[r2SCAN] Ag2 Ca1 Ge1 S4 in No. 23: electron mass (along a) = 0.20 m_e, electron mass (along c) = 0.27 m_e, electron mass (along b) = 0.50 m_e